Computed values

MACE-MPA-0 (machine-learned potential) gives a neutral V_O center (site 3 of 4) in Hf2O8SiTi [Cmm2, #35] (pure-element reservoirs, 24-atom supercell) a defect formation energy of 5.37 eV.

MACE-MPA-0 (machine-learned potential) gives a neutral H_i center in Pt2SSe3 [P3m1, #156] (pure-element reservoirs, 24-atom supercell) (remark: doubtful: it includes the strain energy of another functional's geometry) a defect formation energy of 0.54 eV.

hybrid DFT (HSE06) predicts that a neutral Ca vacancy in Ba3CaGa3 [P63/mmc] (42-atom cell, from the pure elements) (remark: doubtful: it includes the strain energy of another functional's geometry) has a defect formation energy of 0.29 eV.

hybrid DFT (HSE06) gives a neutral Au vacancy (4-fold site) in Sr2Au3CuGa4 [C222] (30-atom cell, from the pure elements) (remark: doubtful: it includes the strain energy of another functional's geometry) a defect formation energy of 1.01 eV.

DFT-LDA gives a neutral P_As center in AsP2Rb2 [Fmmm, #69] (pure-element reservoirs, 50-atom supercell) (remark: doubtful: it includes the strain energy of another functional's geometry) a defect formation energy of -0.13 eV.

DFT (r2SCAN) gives a neutral V_Sr center (site 1 of 3) in Sr9CaSi6 (strontium calcium silicide) [C2/m, #12] (pure-element reservoirs, 32-atom supercell) (remark: doubtful: it includes the strain energy of another functional's geometry) a defect formation energy of 1.42 eV.

DFT (PBEsol) gives a neutral Ga_i center in LaFe2Ga9 intermetallic [P6/mmm, #191] (pure-element reservoirs, 24-atom supercell) a defect formation energy of 1.43 eV.

r2SCAN+D3(BJ)-ATM predicts that a neutral V_Ti center (8-fold site) in Ti3Bi intermetallic [C2, #5] (32-atom simulation cell, Ti-rich chemical potentials) (remark: doubtful: it includes the strain energy of another functional's geometry) has a defect formation energy of 1.17 eV.

DFT (PBEsol) predicts that a neutral V_Ti center (site 1 of 3) in Ti4CoCu3 intermetallic [I4mm, #107] (pure-element reservoirs, 32-atom supercell) has a defect formation energy of 3.37 eV.

PET-OMat-S (machine-learned potential) gives a neutral V_In center (11-fold site) in CuIn2 intermetallic [I4_1/acd, #142] (24-atom simulation cell, Cu-rich chemical potentials) a defect formation energy of 0.82 eV.

AM05 gives a neutral B_i center in CoNi7 intermetallic [P-6m2, #187] (24-atom simulation cell, Ni-rich chemical potentials) (remark: doubtful: it includes the strain energy of another functional's geometry) a defect formation energy of 0.14 eV.

PET-OMAD-S (machine-learned potential) predicts that a neutral V_Ga center in In2GaAlAs4 (indium gallium aluminum arsenide) [P-4m2, #115] (pure-element reservoirs, 32-atom supercell) has a defect formation energy of 2.97 eV.

DFT (r2SCAN) gives a neutral V_Te center in AuK5O2Te [P4/mmm, #123] (pure-element reservoirs, 36-atom supercell) a defect formation energy of 4.36 eV.

r2SCAN+SOC predicts that a neutral Nb_V center (next to 8 V) in NbV5Mo2 intermetallic [I4/mmm, #139] (pure-element reservoirs, 32-atom supercell) has a defect formation energy of 0.08 eV.

DFT (r2SCAN) predicts that a neutral V_Ir center in YIrZn intermetallic [Cmcm, #63] (pure-element reservoirs, 36-atom supercell) has a defect formation energy of 1.76 eV.

hybrid DFT (HSE06) predicts that a neutral V_Ag center in CaYAgIn intermetallic [F-43m, #216] (pure-element reservoirs, 32-atom supercell) (remark: doubtful: it includes the strain energy of another functional's geometry) has a defect formation energy of 1.02 eV.

DFT (r2SCAN) predicts that a neutral Ti_Al center in TiRu3Al2 intermetallic [P4/mmm, #123] (pure-element reservoirs, 24-atom supercell) has a defect formation energy of -0.54 eV.

optB88-vdW predicts that a neutral Sn vacancy (site 5 of 6) in Sn3Ge3Si [Cm] (42-atom cell, from the pure elements) (remark: doubtful: it includes the strain energy of another functional's geometry) has a defect formation energy of 0.85 eV.

GAM predicts that a neutral V_Pt center (site 2 of 3) in ZrPt5Zn4 intermetallic [P4/mmm, #123] (pure-element reservoirs, 40-atom supercell) (remark: doubtful: it includes the strain energy of another functional's geometry) has a defect formation energy of 2.85 eV.

DFT (PBEsol) predicts that a neutral S-on-C antisite in Ti4GaC2S [P-6m2] (32-atom cell, from the pure elements) has a defect formation energy of -0.05 eV.

PET-MAD-S 1.6 (machine-learned potential) gives a neutral V_Mg center (next to 5 Al, 5 Mg and 2 Sr) in SrMg7Al5 intermetallic [Cm, #8] (pure-element reservoirs, 26-atom supercell) a defect formation energy of 0.94 eV.

DFT (PBEsol) predicts that a neutral N vacancy (site 2 of 2) in Al4N3P [Cmc21] (48-atom cell, from the pure elements) has a defect formation energy of 4.47 eV.

DFT (PBEsol) gives a neutral V_Ni center in NiBi2O6 (nickel bismuth oxide) [Pnnm, #58] (pure-element reservoirs, 36-atom supercell) a defect formation energy of 5.63 eV.

r2SCAN-L gives a neutral V_Zr center in MgZr2Pd9 intermetallic [P4/mmm, #123] (pure-element reservoirs, 24-atom supercell) (remark: doubtful: it includes the strain energy of another functional's geometry) a defect formation energy of 4.62 eV.

optPBE-vdW predicts that a neutral V_Nb center (next to 12 Mn and 4 Nb) in Nb3Mn8Si (niobium manganese silicide) [P3m1, #156] (pure-element reservoirs, 36-atom supercell) (remark: doubtful: it includes the strain energy of another functional's geometry) has a defect formation energy of 3.82 eV.

rVV10 gives a neutral V_Se center (site 2 of 5) in GeS3Se5Sn3 [P3m1, #156] (pure-element reservoirs, 48-atom supercell) a defect formation energy of 0.89 eV.

DFT (PBEsol) gives a neutral Pd vacancy (site 4 of 4) in TiMoPd6 [Pmm2] (32-atom cell, from the pure elements) a defect formation energy of 2.25 eV.

r2SCAN+D3(BJ) predicts that a neutral Li interstitial in CdZn2S2Te [P3m1] (24-atom cell, from the pure elements) has a defect formation energy of 0.25 eV.

r2SCAN+rVV10 gives a neutral S vacancy (site 1 of 5) in WMo2S5Te [P3m1] (36-atom cell, from the pure elements) a defect formation energy of 3.37 eV.

hybrid DFT (HSE06) predicts that a neutral V_Rh center in AsMnORh [P4/nmm, #129] (pure-element reservoirs, 32-atom supercell) (remark: doubtful: it includes the strain energy of another functional's geometry) has a defect formation energy of 2.49 eV.

PET-OMat-S (machine-learned potential) predicts that a neutral Cd_Te center (next to 4 Cd and 2 Mg) in MgCdTe2 (magnesium cadmium telluride) [C2/m, #12] (pure-element reservoirs, 48-atom supercell) has a defect formation energy of 1.04 eV.

r2SCAN+rVV10 gives a neutral Ni_Pd center (next to 3 Ni and 9 Pd) in Pd4Ni intermetallic [R-3m, #166] (35-atom simulation cell, Pd-rich chemical potentials) (remark: doubtful: it includes the strain energy of another functional's geometry) a defect formation energy of 0.37 eV.